crystal; system; theory; remark; isotropic ⁷Li hyperfine coupling a [MHz]; axial ⁷Li hyperfine coupling b (A∥ = a + 2b) [MHz]; quadrupole coupling eQVzz/h of ⁷Li [MHz]; net spin on the atom (in its Voronoi cell) [electrons]
wurtzite GaN; lithium on the gallium site adjacent to iron on the gallium site (Li(Ga)–Fe(Ga)), charge -1, spin 3, about Cs symmetry, nucleus: Li with 3 N at 1.96 to 2.00 Å, part of the defect, 3.21 Å from the atom with the most spin; PBEsol on HSE06 geometries; "a state with opposed spins is lower; not HSE06's ground state; not a gapped ground state in this method"; 0.56; -0.57; -0.28; 0.036